LAK run on La3Ga [Pm-3m, #221], r2SCAN structure (remark: the lattice has imaginary phonons at 295 K in one or more functionals) finished: average Fermi velocity = 4.09 ×10⁵ m/s
PBEsol run on LiPt3B [P-62m, #189], r2SCAN structure finished: average Fermi velocity = 6.70 ×10⁵ m/s